DFT results

hydroxylated α-Al₂O₃(0001) surface with 15.3 bridging OH groups per nm², N atom (bonded to 2 C and Ga; accepting an H bond from O; one of 3 alike) of intact adsorbed Ga(NMe2)3, θ = 0.73 nm⁻² / r2SCAN ΔSCF on r2SCAN+rVV10 geometries (remark: its lab check passed, but had no case like this) / N 1s binding energy (referenced to the vacuum level of the adsorbate-free surface, calibrated to one measured line) 402.29 eV
(10-10) face of beta-Si₃N₄ bearing 4.5 NH₂ and 4.5 NH species per square nanometre, surface N atom (bonded to 2 H and Si, and to B of the adsorbate; donating 2 H bonds to N; 0.1 Å above the adsorbate-free surface's top heavy atom) beside intact adsorbed BCl3, θ = 0.76 nm⁻² / r2SCAN ΔSCF on r2SCAN+rVV10 geometries (remark: its lab check passed, but had no case like this) / N 1s binding energy (referenced to the vacuum level of the adsorbate-free surface, calibrated to one measured line) 403.78 eV / ΔEB(N 1s) relative to the substrate line 2.43 eV / N 1s initial-state shift vs. the substrate line 1.82 eV / final-state relaxation term in BE(N 1s) − BE(substrate N 1s) 0.61 eV
(0001) face of wurtzite-structure ZnO after hydroxylation, carrying 5.6 OH bridges per nm², N atom (bonded to 2 C and Hf; one of 2 alike) of intact adsorbed Hf(NMe2)4, θ = 0.92 nm⁻² / r2SCAN ΔSCF on r2SCAN+rVV10 geometries (remark: its lab check passed, but had no case like this; the slab has an unscreened polarization field; the slab's own field lowers the top's lines by roughly 0.2 eV against the substrate's; a bond of the surface opens) / N 1s binding energy (referenced to the vacuum level of the adsorbate-free surface, calibrated to one measured line) 400.31 eV
α-cristobalite SiO2(101) with 4.9 single silanols per nm², N atom (in C8H21HfN2S; bonded to 2 C and Hf; one of 2 alike) of the adsorbed product of the step O-Hf(NEt2)3* + H2S → O-Hf(NEt2)2(SH)* + HNEt2 (earlier: Hf(NEt2)4 binds at O-H and loses NEt2 as HNEt2), coverage 0.61 per nm² / r2SCAN ΔSCF on r2SCAN+rVV10 geometries (remark: its lab check passed, but had no case like this; the product may have lower forms) / N 1s binding energy (referenced to the vacuum level of the adsorbate-free surface, calibrated to one measured line) 402.59 eV